Simulation summary

Q: What does DFT (r2SCAN) give for a Mg(Hf)-N(O) pair in ordered Hf₀.₅Zr₀.₅O₂ in #7 (C1-symmetry defect of charge +3 at a 3-fold coordinated oxygen site, polar orthorhombic structure with alternating (001) layers of hafnium and zirconium)?
A: The average N–O bond length over 2 bonds to the defect N is 1.264 Å and the total spin magnetic moment is 0 μB.